DFT results

PBE0-D3(BJ)/SMD//B3LYP-D4 predicts that the aqueous cleavage of the Ti-N bond of Ti(NH2)3-NHTi(NH2)3 (a cluster model of a nitrogen-rich nitride of Ti) by H2O2 (keeping its O-O bond) (3 further explicit waters, etchant at 1 mol/L, a path on which the metal first binds the new group) (remark: this method missed its lab check; the change with temperature is unreliable; another path, with a much lower barrier, may be taken instead; the metal has fewer neighbors than in many solids, so may react far more easily than its film; the metal may hold too few waters; ωB97M-V's barriers on metals are below measured ones; forms with a further bridge, which can be much lower, were left out) has a log10 of the Eyring rate per bond in s⁻¹ (80 °C, 1 mol/L of etchant) of 6.5.
PBE0-D3(BJ)/SMD//B3LYP-D4 predicts that the aqueous oxidation of the Si-Si bond of SiH2(SiH3)-SiH3 (a cluster model of silicon) by Cl2 (3 further explicit waters, etchant at 1 mol/L, one-step oxidation) (remark: this method missed its lab check; the change with temperature is unreliable) has a log10 of the Eyring rate per bond in s⁻¹ (80 °C, 1 mol/L of etchant) of -1.2.
r²SCAN-D4/SMD//B3LYP-D4 predicts that the HF-assisted SiF3-N(SiH3)2 + H2O reaction (aqueous Si–N cleavage, silicon nitride cluster model) (with 3 extra explicit water molecules and 1 M etchant, via an associative route) (remark: this method missed its lab check; the change with temperature is unreliable; a structure keeps a stray imaginary mode; ωB97M-V's Si-N barriers are far below those from measured etch rates) has a log10 of the Eyring rate per bond in s⁻¹ (80 °C, 1 mol/L of etchant) of 2.5.
LC-ωPBE-D3(BJ)/SMD//B3LYP-D4 gives Si–O bond scission in aqueous SiF3-OSiH3, a molecular model of SiO2, by H2O with the aid of H2SO4 (extra explicit H2O: 3, etchant: 1 mol/L, preassociated, mechanism: associative) (remark: this method missed its lab check; the change with temperature is unreliable) a log10 of the Eyring rate per bond in s⁻¹ (80 °C, 1 mol/L of preassociated etchant) of 4.1 and a log10 of the Eyring rate per bond in s⁻¹ (160 °C, 1 mol/L of preassociated etchant) of 4.0.
PBE0-D3(BJ)/SMD//B3LYP-D4 predicts that Ge–H bond oxidation by peracetic acid (PAA) in water for the Ge(SiH3)F2-H cluster model of SiGe (3 additional explicit water molecules, 1 M etchant, stepwise oxidation) (remark: this method missed its lab check; the change with temperature is unreliable; ωB97M-V's barriers for Ge and SiGe are far above those from measured etch rates) has a log10 of the Eyring rate per bond in s⁻¹ (80 °C, 1 mol/L of etchant) of -5.7.
LC-ωPBE-D3(BJ)/SMD//B3LYP-D4 predicts that the aqueous cleavage of the Al-O bond of [C2H8AlO8]⁺ (SMILES O=C1[O][Al+:1](<-[OH2])(<-[OH2])(<-[OH2])(<-[OH2:2])[O]C1=O, between its mapped atoms) by water (model with 3 extra explicit waters, water-for-water substitution in pure water) (remark: this method missed its lab check; the change with temperature is unreliable; ωB97M-V's barriers on metals are below measured ones) has a log10 of the Eyring rate per bond in s⁻¹ (80 °C, in pure water) of 7.9 and a log10 of the Eyring rate per bond in s⁻¹ (160 °C, in pure water) of 7.7.
LC-ωPBE-D3(BJ)/SMD//B3LYP-D4 predicts that the aqueous cleavage of the V-O bond of VO(OH)2-OVO(OH)2 (a cluster model of V2O5) by OH⁻ (3 further explicit waters, etchant at 1 mol/L, hydrolysis) (remark: this method missed its lab check; the change with temperature is unreliable; the metal has fewer neighbors than in many solids, so may react far more easily than its film; the metal may hold too few waters; ωB97M-V's barriers on metals are below measured ones; forms with a further bridge, which can be much lower, were left out) has a log10 of the Eyring rate per bond in s⁻¹ (80 °C, 1 mol/L of etchant) of 7.1.
LC-ωPBE-D3(BJ)/SMD//B3LYP-D4 predicts that water-induced Ge–Si bond scission in aqueous Ge(OH)3-SiH3 (a molecular model of SiGe) (associative pathway in pure water, 3 extra explicit H2O) (remark: this method missed its lab check; the change with temperature is unreliable; ωB97M-V's barriers for Ge and SiGe are far above those from measured etch rates) has a log10 of the Eyring rate per bond in s⁻¹ (80 °C, in pure water) of -15.4 and a log10 of the Eyring rate per bond in s⁻¹ (160 °C, in pure water) of -11.8.